Calculated properties

Compound  Symmetry  System  Theory  Remark  Result  observed
Pb5Sn5S6Te4  Cm  -  DFT-PBEsol  -  volume 27.9 Å³/atom  -
La₄Ga₂N₅  C2/m, monoclinic  -  DFT-PBE  -  volume 18.2 Å³/atom  -
CuSe₂NbO₇  Cmcm, orthorhombic  -  r²SCAN+D3(BJ)  -  electron effective mass 1.17 m_e  -
Sr₄PtO₆  R-3c, rhombohedral  under uniaxial strain of +1% in the [1-100] direction  DFT-PBEsol  doubtful  electron effective mass 2.27 m_e  -
ordered Sn₀.₂₅Si₀.₂₅Ge₀.₅  P3m1, trigonal  17% unlike-species pairs, P3m1 ordering  DFT-PBE  -  lattice constant a 4.179 Å; lattice constant c 20.50 Å; density 4.695 g/cm³; mean distance to the nearest neighbour 2.512 Å  -
α-GaAsO₄  -  (0001) plane strained biaxially by -1%  HSE06@PBE  -  calculated smallest direct gap 5.005 eV  -
Ba₂ZrSnO₆  P4/mmm, tetragonal  (001) in-plane biaxial strain of +1%, no out-of-plane cell relaxation  rigid-ion Morse (force field)  -  lowest optical phonon at the zone centre (negative if imaginary) 93.16 cm⁻¹  -
GeSb2P2I2  R3m  -  DFT-PBE  -  volume 27.6 Å³/atom  -
Al₄SbPAs₂  Pm, monoclinic  -  DFT-PBEsol  -  bulk modulus 69 GPa  -
BiVO₄  Cmmm, orthorhombic  -  PET-OMat-S (machine-learned potential)  -  shear modulus (Hill average) 56.55 GPa; Young's modulus (Hill average) 150.3 GPa  -
HfSnPtSe6  P3m1  +2% uniaxial strain along [1-100]  PBE+D3(BJ)  -  lattice constant a 3.818 Å; lattice constant c 16.95 Å; density 7.591 g/cm³; mean distance to the nearest neighbour 2.639 Å; shortest distance from Se to its first shell of neighbours 2.525 Å; longest distance from Se to its first shell of neighbours 2.736 Å  -
HfTiSiGe  Pm, monoclinic  -  PW91  -  density of states within about 0.2 eV of the Fermi level 0.338 states/eV per atom  -
LaScO3  P3m1  -  DFT-PBE  -  electron effective mass 1.83 m_e  -
HfS₃  -  freestanding sheet  DFT-PBEsol  -  ionization potential 5.85 eV  -
body-centered cubic Li  -  -  DFT-PBEsol  -  elastic constant C44 10.71 GPa; Poisson's ratio (Hill average) 0.360  C44 = 8.78 GPa (bcc, single crystal, 298 K), Poisson's ratio = 0.36 (bcc)
In₃As₂Sb  P3m1, trigonal  -  PET-OMat-S (machine-learned potential)  -  elastic constant C44 18.06 GPa  -